First-principles data

With r²SCAN, we obtain for Ti_Hf-F_O in o-hafnium oxide (Pca21) (most stable configuration of each charge state) (remark: not checked against measurements) an algebraically smallest eigenvalue of Pij, the elastic dipole tensor, in the +1 charge state with EF at the valence-band edge (positive if the crystal expands) of -10.2 eV, a middle principal elastic dipole moment at charge +1, Fermi level at VBM (sign convention: positive expands the crystal) of -4.6 eV and a P_max(q = +1, EF = E_VBM), largest eigenvalue of the elastic dipole tensor (positive = expansion) of -1.1 eV.

Calculations on V_Ga-Sc_Ga in hexagonal gallium nitride (at the lowest point of the migration energy curve) with GGA-PBEsol (remark: a rival form or path lies close; not checked against measurements) yield an algebraically smallest eigenvalue of Pij, the elastic dipole tensor, in the -3 charge state with EF at the valence-band edge (positive if the crystal expands) of 8.3 eV, a middle principal elastic dipole moment at charge -3, Fermi level at VBM (sign convention: positive expands the crystal) of 10.7 eV and a P_max(q = -3, EF = E_VBM), largest eigenvalue of the elastic dipole tensor (positive = expansion) of 10.8 eV.

With r²SCAN, we obtain for O on C's site next to interstitial O in 4H-SiC (P63mc) (in its lowest form at each charge) (remark: not checked against measurements) an algebraically smallest eigenvalue of Pij, the elastic dipole tensor, in the +2 charge state with EF at the valence-band edge (positive if the crystal expands) of -9.6 eV, a middle principal elastic dipole moment at charge +2, Fermi level at VBM (sign convention: positive expands the crystal) of 7.5 eV and a P_max(q = +2, EF = E_VBM), largest eigenvalue of the elastic dipole tensor (positive = expansion) of 40.6 eV.

Calculations on N_i-H_i in diamond cubic silicon (most stable configuration of each charge state) with DD-r²SCAN yield a lowest principal elastic dipole moment at charge 0 (positive sign: defect expands the lattice) of 2.7 eV, an intermediate principal elastic dipole component, charge 0 (sign convention: positive = expansive) of 3.0 eV and a highest principal component of the elastic dipole tensor, P_max (charge state 0, positive for expansion of the host) of 20.1 eV.